Simulation summary

a-InGaZnO (In:Ga:Zn = 2:1:2) with one O atom replaced by N, where the host O had one 2.01 Å bond to Zn and three bonds to In of 2.08, 2.19 and 2.24 Å
functional: HSE06 (relaxed in HSE06)
remark: a learned potential made the glass; not checked against measurements, and a related check on crystals missed; one site in one model
reaction energy ΔE for V_O (charge 0) + ½N2 → filled site (charge -1) with EF at the conduction band minimum (negative if favourable): 0.24 eV
reaction energy ΔE for V_O (charge +2) + ½N2 → filled site (charge -1) with EF at the conduction band minimum (negative if favourable): -1.12 eV

w-aluminium nitride, pair made of substitutional Zn on the Al site and an interstitial H atom (Zn(Al)–H(i)), minimum-energy configuration at every charge state
functional: HSE06
remark: not checked against measurements
(+1/0) charge transition level above the VBM at -1.5% hydrostatic volume change: 0.083 eV
(+1/0) charge transition level above the VBM at +1.5% hydrostatic volume change: 0.101 eV
thermodynamic transition level ε(+1/0) relative to the valence band maximum under -2% biaxial strain in the (001) plane: 0.298 eV
ε(+1/0) − E_VBM for the lowest-energy orientation under [100] uniaxial stress at -1% strain: 0.160 eV
ε(+1/0) − E_VBM for the lowest-energy orientation under [100] uniaxial stress at +1% strain: 0.093 eV